Compound	Space group	System	Method	Remark	Substitution energy E_sub [eV]
Ni2PdCoTe6	R3	Cu substitutional on Ni (CuNi) (next to 1 Pd and 6 Te), 1 in 6	vdW-DF2	doubtful: it includes the strain energy of another functional's geometry	0.05
AlIn2PSb2	Cm	Mg substitutional on Al (MgAl) (next to 2 P and 2 Sb), 1 in 6	DFT-PBEsol	-	-0.18
Y3ScO	R-3m	Cl substituting for O, 1 in 7	MACE-MPA-0 (machine-learned potential)	-	3.88
Mg3Zn2	C2/m	Cd substituting for Zn, 1 in 12	r2SCAN+SOC	doubtful: it includes the strain energy of another functional's geometry	0.11
post-perovskite magnesium metagermanate	Cmcm	Au substitutional on Ge (AuGe), 1 in 6	r2SCAN+rVV10	-	6.64
Ag3SbF12	P-1	O substitutional on F (OF) (site 2 of 6), 1 in 24	r2SCAN+rVV10	-	2.42
CaSr2P2O8	R-3m	As substitutional on P (AsP), 1 in 8	DFT-PBEsol	-	4.20
GaIr2Y5	Fmmm	Sn substitutional on Ga (SnGa), 1 in 4	DFT-HSE06	-	-0.68
Sn6SiO8	F-43m	Bi substituting for Si, 1 in 4	DFT (LDA)	doubtful: it includes the strain energy of another functional's geometry	6.54
HgZn2SSe2	P3m1	Al substituting for Hg, 1 in 4	DFT-PBEsol	-	-0.85
Hg2Zn3S4Se	Cm	P substituting for S (site 3 of 4), 1 in 20	DFT-PBEsol	-	1.76
1T-titanium(IV) sulfide	-	Bi substitutional on S (BiS), 1 in 18	rVV10	-	2.21